First-principles data

* SnGeSi4 (Cm): PET-OMAD-S (machine-learned potential) Voigt–Reuss–Hill shear modulus 37.84 GPa, modulus of elasticity (Hill average) 96.69 GPa, Voigt-Reuss-Hill Poisson ratio ν_VRH 0.278, empirically predicted hardness HV 5.713 GPa, longitudinal wave speed cL in a polycrystal 5.733 km s⁻¹, transverse sound velocity vt of the polycrystalline aggregate 3.180 km s⁻¹